Calculated properties

La-Ag-Au compound La3Ag9Au2 (space group Immm) | r2SCAN | interband part of Im ε(ω) at a photon energy of 0.5 eV 95 | interband part of Im ε(ω) at a photon energy of 0.75 eV 51 | interband part of Im ε(ω) at a photon energy of 1 eV 32 | interband part of Im ε(ω) at a photon energy of 1.25 eV 26 | interband part of Im ε(ω) at a photon energy of 1.5 eV 20 | interband part of Im ε(ω) at a photon energy of 2 eV 12
Ti4PtIn (space group C2/m) | r2SCAN | Vzz(In) -9.50 ×10²¹ V/m² | EFG asymmetry parameter η at the In site 0.62 | magnitude of the In quadrupole coupling constant 177 MHz | In NQR frequency ν_NQR (highest line) 28.6 MHz
gadolinium gold germanide (GdAuGe) (space group P63mc) | r2SCAN | magnetic moment per atom 0.00 μB per atom
AuBi2Te (space group R-3m) | r2SCAN+rVV10 | occupation n_5d per Au atom 9.6 | Au 5d-band center vs. EF (occupied states) -4.97 eV | occupation n_6s per Bi atom 1.9 | Bi 6s-band center vs. EF (occupied states) -11.03 eV | occupation n_6p per Bi atom 3.1 | Bi 6p-band center vs. EF (occupied states) -3.27 eV